formula; space group; case; functional; remark; surface energy [J/m²]
D023 ZrAl3; I4/mmm; (100) surface, 4.0 Å film; r2SCAN; doubtful: it includes the strain energy of another functional's geometry; 1.81